Computed values

PdRhNiHf [Pmmm]; r2SCAN (remark: metallic, and in good metals electrons carry most of the heat); B/G 2.07; longitudinal sound velocity v_L 5.16 km/s; v_t 2.79 km/s; Debye velocity 3.12 km/s; Debye temperature 380 K; lower limit of lattice thermal conductivity 1.0 W/mK